Simulation summary

compound; space group; method; CIE 1976 lightness; colour parameter a*; color parameter b*; C* (CIELAB color)
TaCu2Zn; P4/mmm; r²SCAN; 72; 12; 8; 15